First-principles data

| crystal | space group | functional | result |
|---|---|---|---|
| ordered Ba0.2Sr0.8In | P4/mmm, tetragonal | DFT (r2SCAN) | nearest-neighbour bond length d(Sr–In) 3.50 Å; nearest-neighbour bond length d(Ba–In) 3.70 Å |
| TlPbBr2Cl | Cmcm, orthorhombic | r2SCAN+rVV10 | avg. Bader charge (Tl) 0.72 e; avg. Bader charge (Pb) 1.24 e; avg. Bader charge (Br) -0.63 e; avg. Bader charge (Cl) -0.70 e |